orthorhombic intermetallic LaCu$_3$Al$_2$ (space group Cmmm), (130) face | r²SCAN | E$_{surf}$ 1.45 J m⁻²
Sc2MgN (space group R-3m), (10-14) surface | r²SCAN | E$_{surf}$ 1.17 J m⁻²